First-principles data

o-HfO2 (No. 29), H on the O site, at the 4a Wyckoff position with 4 Hf + 3 O neighbours, average distance 2.33 Å
functional: r2SCAN with HSE06 band edges
remark: the carriers may be the host's own; this method missed its lab check on levels
zero phonon line (hole capture at charge -1): 4.80 eV
relaxation energy (hole capture at charge -1): 1.45 eV
emission width at 300 K (hole capture at charge -1): 0.72 eV

amorphous InGaZnO4 surface with an OH density of 6.9 nm⁻², etch step *In + *OH + HF(g) + NH3(g) → *In-F + H2O(g) + NH3(g) (HF turning OH into H2O, with NH3 as the proton's relay, with its F going to In), 1.16 nm² surface cell
functional: r2SCAN+rVV10
remark: not checked against measurements; a barrierless path may exist; a better way to the gas may need less; a higher saddle may lie on the way; one patch of a glass that a learned potential made; other bonds change too; the saddle covers only a later part of the step; the surface is metastable, as it has a lower form
overall barrier (largest rise from any state to a later one, desorption included): 1.63 eV

Yb-substituted wurtzite GaN (8.33% cation-site substitution), fully relaxed, single Ga44Yb4N48 SQS
functional: GGA-PBEsol
remark: not checked against measurements
electromechanical coupling kt²: 3.1 %

single gas-phase pair of neutral Ca and Sc atoms, lowest electronic state found, interaction energy divided by the bare nuclear Coulomb repulsion
functional: scalar-relativistic r2SCAN
remark: not checked against measurements
screening function (0.5 Å apart): 0.0739
screening function (0.6 Å apart): 0.0532
screening function (0.7 Å apart): 0.0379
screening function (0.8 Å apart): 0.0262
screening function (0.9 Å apart): 0.0186
screening function (1 Å apart): 0.0140

Hf0.5Zr0.5O2, tetragonal, S.G. P42/nmc, cation sites 12.5% Y and 12.5% Ta, fully relaxed, single Hf12Zr12Y4Ta4O64 SQS
functional: DFT-LDA
remark: not checked against measurements
shortest edge of the pseudocubic cell: 5.048 Å
middle edge of the pseudocubic cell: 5.060 Å
longest edge of the pseudocubic cell: 5.110 Å

Pca2₁ ZrO2 with Lu on 6.25% and Ta on 6.25% of the cation sites, fully relaxed, single Zr28Lu2Ta2O64 SQS
functional: r2SCAN+rVV10
remark: not checked against measurements
Hill bulk modulus: 209 GPa
Hill shear modulus: 108 GPa

wet-chemical step in which aqueous OH⁻ breaks the Si-F bond on post-halogen-etch silicon (modeled as the cluster SiH2(SiH3)-F), 3 additional explicit H₂O, etchant at 1 mol L⁻¹, associative reaction path
functional: ωB97M-V/C-PCM//B3LYP-D4
remark: this method missed its lab check; the change with temperature is unreliable; rough, as its top isn't a saddle
log10 of the Eyring rate per bond in s⁻¹ (80 °C, 1 mol/L of etchant): 5.6

gaseous MoCl2Br2⁺, doublet, cation of: dibromodichloromolybdenum
functional: ωB97X-D3(BJ)
zero-point energy: 0.137 eV
lowest harmonic wavenumber: 66 cm-1
highest harmonic wavenumber: 524 cm-1

single gas-phase pair of neutral P and Kr atoms, lowest electronic state found, interaction energy divided by the bare nuclear Coulomb repulsion
functional: scalar-relativistic r2SCAN
remark: not checked against measurements
screening function (3 Å apart): 9.19e-05
screening function (3.25 Å apart): 4.02e-05
screening function (3.5 Å apart): 1.44e-05

an isolated pair of neutral Tc and Ag atoms, lowest electronic state found, positive if the Ag end is positive
functional: scalar-relativistic r2SCAN
dipole moment (2.4 Å apart): -1.00 D

rupture of the Si–O linkage of SiF3-OSiH3 (a molecular model of SiO2) on attack by HF together with CH3COOH in water, 1 M pre-complexed etchant, +3 explicit H2O, associative route
functional: LC-ωPBE-D3(BJ)/SMD//B3LYP-D4
remark: this method missed its lab check
Gibbs energy of the reactant complex relative to the separated reactants (25 °C): 25.0 kJ/mol
Gibbs energy of the first transition state relative to the separated reactants (Si-F forms and H transfer, 25 °C): 27.5 kJ/mol
Gibbs energy of the first intermediate relative to the separated reactants (adduct, 25 °C): -1.8 kJ/mol
Gibbs energy of the second transition state relative to the separated reactants (Si-O forms and 2 H transfers, 25 °C): 13.5 kJ/mol
Gibbs energy of the second intermediate relative to the separated reactants (adduct, 25 °C): -8.6 kJ/mol
Gibbs energy of the third transition state relative to the separated reactants (Si-O breaks, 25 °C): 21.6 kJ/mol

2×1-reconstructed clean Si(001) surface at +3.0% biaxial in-plane strain, reaction SiH4(g) → SiH3* + H* (dissociative adsorption) at the two atoms of one dimer (bare Si and bare Si), 2.51 nm² surface cell
functional: transition-state theory on r2SCAN+rVV10
remark: this method missed its lab check on barriers
log10 of the rate constant of crossing the barrier in s⁻¹ (from the adsorbed state, 800 °C): 11.3
log10 of the rate constant of crossing the barrier in s⁻¹ (from the adsorbed state, 1000 °C): 11.4

Cl_Ti at the (101) twin boundary in C54 TiSi2, substituting on the most open Ti site, one solute atom per 0.80 nm², with a the shortest axis and c the longest
functional: r2SCAN meta-GGA
remark: not checked against measurements; the solute relaxes over 1 Å off that site
segregation energy from a substitutional site in bulk TiSi2 (negative if bound): -0.29 eV

an antiparallel bilayer of HfSe2 in AbC AcB stacking, at -2% biaxial strain, sites lettered from the bottom, anions in capitals
functional: rev-vdW-DF2 with spin-orbit coupling
remark: not checked against measurements; rough, as the gap is nearly or fully closed
mean electrostatic potential at the upper layer's atoms minus the lower's: 4.6 mV

lone gold adatom on monolayer WSe2, not reacted with the substrate
functional: rev-vdW-DF2
remark: the same calculation in r2SCAN+rVV10 missed its lab check
binding energy against the free atom (positive if bound): 0.86 eV

amorphous phase of In-Ga-Zn-O with 2:1:1 cation stoichiometry, O atom (bonded to 2 In and 2 Zn; 2.71 Å from the defect) at interstitial H (charge -1; as a hydroxyl; nearest metals Zn at 2.5 Å, Ga at 2.8 Å, In at 2.8 Å, In at 3.0 Å and In at 3.0 Å)
functional: LAK on r2SCAN geometries
remark: such values missed their lab check; a learned potential made the glass; it may ionize in a larger cell; metals trap two of the electrons, and in HSE06 such forms are almost never as stable as charge +1
quadrupole coupling C_Q of ¹⁷O: -3.13 MHz

electron-induced heterolytic cleavage YHCl2 → YCl2⁺ + H⁻ in the gas phase
functional: CCSD(T)//ωB97X-D3(BJ)
remark: not checked against measurements
thermochemical threshold energy at 0 K: 8.94 eV

B2 PdCu (No. 221), single-crystalline, (110) top surface, I ∥ [001], specularity parameter p = 0 at all surfaces
functional: r2SCAN + a Boltzmann size-effect model
remark: not checked against measurements; its bulk resistivity comes from a calculation that missed its lab check
thin-film resistivity at 295 K (5 nm thick): 10.7 μΩ cm
thin-film resistivity at 295 K (10 nm thick): 7.98 μΩ cm
thin-film resistivity at 295 K (20 nm thick): 6.24 μΩ cm

reaction of [Zn(NH2OH)(H2O)5]²⁺ with NH2OH in water to give [Zn(NH2OH)2(H2O)4]²⁺ and H2O, ligand, in any protonation state: hydroxylamine
functional: ωB97M-V/C-PCM//B3LYP-D4 with no outer waters
remark: the same calculation in ωB97M-V/SMD missed its lab check; a structure keeps a stray imaginary mode
log10 of the binding constant at 25 °C: 1.3

the Al adatom on Al-terminated D022 Al3Ti(001), ideal cut, lowest-energy termination
functional: PBEsol + transition-state theory with r2SCAN vibrations
remark: the same calculation in r2SCAN missed its lab check on pure metals' adatoms
log10 of the defect's own diffusion coefficient in cm²/s at 300 °C: -8.4
log10 of the surface mass-transport diffusivity δD in cm³/s at 100 °C (stoichiometric crystal): -27.5
log10 of the surface mass-transport diffusivity δD in cm³/s at 300 °C (stoichiometric crystal): -21.4
log10 of the surface mass-transport diffusivity δD in cm³/s at 400 °C (stoichiometric crystal): -19.7

conversion of adsorbed BH3 and adsorbed chlorine into adsorbed BH2 and adsorbed HCl on Rh(211)
functional: harmonic transition-state theory on optB88-vdW//rev-vdW-DF2
remark: the same calculation in rev-vdW-DF2 missed its lab check on barriers; probably too high; no saddle, and the path may rise further; a reactant or product has no intact minimum
log10 of the forward rate constant in s⁻¹ (200 °C, per site at unit coverages): -2.8
log10 of the forward rate constant in s⁻¹ (300 °C, per site at unit coverages): 0.3
log10 of the forward rate constant in s⁻¹ (400 °C, per site at unit coverages): 2.5

SrTiO3 perovskite, (110) film clamped to the lattice of CaRuO3, space group Imm2, pseudocubic axes a ≤ b, single domain at 0 K and fixed strain
functional: GGA-PBEsol
remark: the same calculation in r2SCAN+rVV10 missed its lab check; functionals disagree over twofold along one direction; functionals disagree on whether it's polar; the cell is polar, so this may be a frozen ferroelectric's response; omits the quantum motion that keeps real SrTiO3 non-polar
lowest principal static permittivity: 125
middle principal static permittivity: 332
highest principal static permittivity: 467

the aqueous cleavage of the Ti-O bond of Ti(OH)3-OTi(OH)3 (a cluster model of TiO2) by HF, 3 further explicit waters, etchant at 1 mol/L, a path on which the metal first binds the new group
functional: LC-ωPBE-D3(BJ)/SMD//B3LYP-D4
remark: this method missed its lab check; the metal has fewer neighbors than in many solids, so may react far more easily than its film; the metal may hold too few waters; ωB97M-V's barriers on metals are below measured ones; forms with a further bridge, which can be much lower, were left out
Gibbs energy barrier at 25 °C (largest rise from the reactants or any minimum reached first): 41.1 kJ/mol
log10 of the Eyring rate per bond in s⁻¹ (25 °C, 1 mol/L of etchant): 5.6

an isolated pair of neutral O and Re atoms, lowest electronic state found, relative to the separate atoms
functional: scalar-relativistic LDA
remark: not checked against measurements
interaction energy (0.5 Å apart): 875.4 eV
interaction energy (0.6 Å apart): 473.5 eV
interaction energy (0.7 Å apart): 258.5 eV

quartz-type GeO2, In on the Ge site, under the most favourable growth conditions for the dopant, Δμ_In = -3.2 eV and Δμ_Ge = -3.08 eV relative to the elemental phases
functional: r2SCAN with HSE06 band edges
remark: not converged with the cell's size; not checked against measurements
formation energy with Fermi level at valence band top (charge +1): 2.53 eV
formation energy with Fermi level at valence band top (charge -1): 5.41 eV
formation energy with Fermi level in mid gap: 2.67 eV

amorphous phase of In-Ga-Zn-O with 1:1:2 cation stoichiometry, Ga atom (bonded to 4 O; 3.03 Å from the defect) at an O vacancy (charge +2; the missing O was bonded to 2 In and 2 Zn; nearest metals Zn at 1.7 Å, In at 2.6 Å, Ga at 3.0 Å, Zn at 3.1 Å and Zn at 3.2 Å)
functional: LAK on r2SCAN geometries
remark: such values missed their lab check; a learned potential made the glass; includes a lasting rearrangement of the glass
quadrupole coupling C_Q of ⁷¹Ga: 12.6 MHz

gas-phase reaction e + AsO2Cl → AsOCl + O⁺ + 2e
functional: B2GP-PLYP-D3(BJ)//ωB97X-D3(BJ)
remark: not checked against measurements
thermochemical threshold energy at 0 K: 16.41 eV

KTaO3 perovskite, stress-free, space group Pm-3m, pseudocubic axes a ≤ b ≤ c, single domain at 0 K and fixed strain
functional: DFT-LDA
remark: the same calculation in r2SCAN+rVV10 missed its lab check; the soft mode is very sensitive to the pseudopotentials
static permittivity along a: 158
static permittivity along b: 162
static permittivity along c: 162

(100) facet of HfF4, reaction Hf(acac)2* + F* + Sn(acac)2(g) → Hf(acac)3* + SnF(acac)(g) at a top Hf atom (originally bonded to 6 F), 1.52 nm² surface cell
functional: ωB97M-V//r2SCAN+rVV10
remark: not checked against measurements; a state may be metastable
reaction energy of the ligand's uptake: 0.18 eV

amorphous SiO2 with 4.1 OH per nm², reaction [C2H3O2]* + AlMe3 → Me* + [C2H3O2]AlMe2 (AlMe3 = trimethylaluminium) at a full inhibitor layer of acetic acid (bound by AcOH + OH* → C2H3O2* + H2O; 3.4 per nm²), 1.45 nm² cell, gas at 10 Pa
functional: transition-state theory on optB88-vdW//r2SCAN+rVV10
remark: not checked against measurements; from a constrained structure, not a true saddle; one patch of a glass that a learned potential made; the slab has a lower form; with estimated vibrations
log10 of the rate constant of the reaction from the adsorbed state in s⁻¹ (250 °C): 1.7

Ga–As oxidation by H2O2(aq) in GaAs modeled as the Ga(OH)2(H2O)-AsH2 cluster, multistep oxidation in 1 M etchant with 4 extra explicit solvent waters
functional: ωB97M-V/C-PCM//B3LYP-D4
remark: this method missed its lab check; includes the metal's uptake of water; the metal may hold too few waters
Gibbs energy of the reactant complex relative to the separated reactants (25 °C): -11.7 kJ/mol
Gibbs energy of the first intermediate relative to the separated reactants (with the bond whole and no new group other than water on the metal after the oxidant has split, 25 °C): -223.6 kJ/mol
Gibbs energy of the second transition state relative to the separated reactants (2 H transfers, 25 °C): -219.6 kJ/mol
Gibbs energy of the second intermediate relative to the separated reactants (with the bond whole and no new group other than water on the metal after the oxidant has split, 25 °C): -249.5 kJ/mol
Gibbs energy of the third transition state relative to the separated reactants (Ga-O forms and Ga-As breaks, 25 °C): -251.5 kJ/mol
Gibbs energy of the product complex relative to the separated reactants (25 °C): -317.2 kJ/mol

a free-standing (11-20) film of 10 cation layers cut from wurtzite (P63mc) AlN, with 3 H2O taken up on each face per 27 Å² cell
functional: r2SCAN+rVV10
remark: not checked against measurements; sensitive to the arrangement of H
magnitude of the difference between its faces' vacuum levels: 0.00 eV
change in ionisation energy from the bare film (from the bulk band edge, mean of both faces): -0.02 eV